DFT results

formula; system; method; remark; result
initially clean In0.5Ga0.5As(110) after adsorption of 8.2 Cl atoms per nm²; reaction HCl(g) → Cl(surface) + 1/2 H2(g), cell area 1.46 nm²; rev-vdW-DF2//r²SCAN+rVV10; "r2SCAN+rVV10 missed its lab check on metals; a rebuilt layer, which a real surface needn't reach; the alloy is an ordered stand-in"; mean ΔE_rxn from zero up to this coverage -0.80 eV
Br-adsorbed Ir(100) (θ = 13.6 Br/nm², initially adsorbate-free surface); reaction Br(g) → Br(surface), cell area 1.18 nm²; RPBE//r²SCAN+rVV10; "r2SCAN+rVV10 missed its lab check; a rebuilt layer, which a real surface needn't reach"; mean ΔE_rxn from zero up to this coverage -1.75 eV
clean (100) surface of cubic TaN after uptake of 15.6 F atoms/nm²; reaction HF(g) → F(surface) + 1/2 H2(g), cell area 0.77 nm²; RPBE//r²SCAN+rVV10; "not checked against measurements; a rebuilt layer, which a real surface needn't reach; r2SCAN+rVV10's magnetism here may be an artefact; the slab may be too thin; the starting surface has a lower form"; mean ΔE_rxn from zero up to this coverage -1.55 eV
GaN(0001), with three F for every four top Ga atoms, after adsorbing 1.9 HF per nm²; reaction HF(g) → HF(surface, split or whole), 1.05 nm² cell; RPBE//r²SCAN+rVV10; "not checked against measurements; a rebuilt layer, which a real surface needn't reach; the polar slab has an unscreened field"; "mean ΔE_rxn from zero up to this coverage -0.91 eV; incremental reaction energy, averaged from 1.0 per nm² up to this coverage -1.36 eV"